Simulation summary

| Formula | Theory | Net Bader charge on the adsorbate [e] | Work function change on adsorption (one adsorbate per 1.07 nm²) [eV] | Highest harmonic wavenumber of the adsorbate [cm-1] |
|---|---|---|---|---|
| Ti(NH3)I2(ads) on TiN(100) with N/Ti termination | rev-vdW-DF2 | 0.11 | 0.15 | 3435 |